First-principles data

When AuPd₄Ni (Pmmm) is calculated with r2SCAN, the mean interband ε2 from 800 to 2500 nm is 48. When Ga₂Au₃La₂ (Cmcm) is calculated with r2SCAN, the states at the Fermi level is 0.59 per eV per atom. We ran r2SCAN shifted to the HSE06 gap on YSeO₃Cl (Pnma) and found that its onset of direct absorption at 1 per μm is 6.10 eV, its calculated onset above band gap is 0.08 eV, its onset of direct absorption at 10 per μm is 6.12 eV, its direct absorption at 589 nm is 0.00 per μm and its efficiency of an ideal solar cell 0.5 μm thick by direct absorption is 0.0 %. When Mo₃WTe₄Se₄ (P3m1) is calculated with r2SCAN+rVV10, the electrons per atom (filled shells, W 5d) is 5.2, the band centre from the valence band top (filled shells, W 5d) is -2.43 eV, the electrons per atom (filled shells, Mo 4d) is 5.3, the band centre from the valence band top (filled shells, Mo 4d) is -2.96 eV, the electrons per atom (filled shells, Te 5s) is 1.8 and the band centre from the valence band top (filled shells, Te 5s) is -11.38 eV.